Computed values

amorphous InGaZnO_x (In/Ga/Zn molar ratio 2/1/2), O atom (bonded to 1 In and 3 Zn; 3.49 Å from the defect) at an O vacancy holding two H (charge +2; as one H on metal and a hydroxyl; the missing O was bonded to 3 In and 1 Zn; nearest metals Zn at 1.9 Å, In at 2.1 Å, In at 2.2 Å, Ga at 3.7 Å and In at 3.8 Å) by LAK on r2SCAN geometries (remark: such values missed their lab check; a learned potential made the glass) → quadrupole coupling C_Q of ¹⁷O -1.62 MHz
adsorbate-free Rh (111) facet, C atom (bonded to 3 H and O; one of 4 alike) of intact adsorbed Ti(OMe)4, adsorbed at an areal density of 1.01/nm² by r2SCAN on r2SCAN+rVV10 geometries → Bader charge of C (ground state) 0.46 e, Bader charge of C (with the core hole, counting its charge) -0.60 e, adsorbate's gain of Bader electrons with the core hole (which overstates the charge transfer) 0.52, range of the initial-state C 1s shifts over the like atoms (highest less lowest) 0.27 eV
ZrSiO4 in I41/amd, La on Zr's site next to interstitial H, charge -1, spin 1/2, about C1 symmetry, nucleus: Si with 4 O at 1.59 to 1.68 Å, 3.94 Å from the atom with the most spin by PBEsol on HSE06 geometries (remark: this charge is never the stable one; the isotropic part lacks core polarization) → isotropic ²⁹Si hyperfine coupling a -5.08 MHz, axial ²⁹Si hyperfine coupling b (A∥ = a + 2b) -0.30 MHz
beta-ZrF4 (100), ligand transfer F* + CH3COOH → CH3COO* + HF, which hands CH3COO to a top Zr atom (originally bonded to 6 F), 1.54 nm² surface cell by RPBE//r2SCAN+rVV10 (remark: not checked against measurements) → adsorption energy before reaction (negative if bound) -0.53 eV, reaction energy (from the separated reactants to the adsorbed products, before desorption) 0.89 eV, reaction energy (from the separated reactants to the separated products, in the surface's lowest form found) 0.21 eV
the aqueous cleavage of the Si-O bond of Si(CH3)(OH)2-OSiH3 (a cluster model of a low-k organosilicate) by water, no further explicit waters, etchant at 1 mol/L, associative path by LC-ωPBE-D3(BJ)/SMD//B3LYP-D4 (remark: this method missed its lab check; the change with temperature is unreliable) → log10 of the Eyring rate per bond in s⁻¹ (80 °C, in pure water) -10.7, log10 of the Eyring rate per bond in s⁻¹ (160 °C, in pure water) -7.2
m-ZrO2, niobium-gallium pair (NbZr–GaZr), charge state 0 by r2SCAN → Bader charge of O (one atom 1.0 Å from the defect's centre) -1.25 e, Bader charge of O (one atom 1.6 Å from the defect's centre) -1.24 e, Bader charge of O (one atom 2.5 Å from the defect's centre, the lower in value of 2 sorts there) -1.34 e, Bader charge of O (one atom 2.5 Å from the defect's centre, the higher in value of 2 sorts there) -1.23 e, Bader charge of O (one atom 2.7 Å from the defect's centre) -1.35 e, Bader charge of O (one atom 2.9 Å from the defect's centre) -1.34 e
Al(C2H5)3* → Al(C2H5)2* + C2H5* on the (110) face of IrAl, Al/Ir-terminated, with 3.9 C2H5 nm⁻² preadsorbed, surface cell area 1.02 nm² by r2SCAN+rVV10//rev-vdW-DF2 (remark: the same calculation in rev-vdW-DF2 missed its lab check on clean surfaces' barriers; an adsorbed state may be short-lived; it may split as it lands) → activation barrier from the adsorbed reactant 0.12 eV
gas-phase abstraction Ru(CH3)Cp(CO)2 + O → Ru(CH2)Cp(CO)2 + OH by ωB97X-D3(BJ) → transition-state entropy at 298 K and 1 bar (relative to the separated reactants, triplet path, step 1 of 2) -116.6 J/(mol K), zero-point contribution to the transition-state enthalpy (relative to the separated reactants, triplet path, step 1 of 2) -12.8 kJ/mol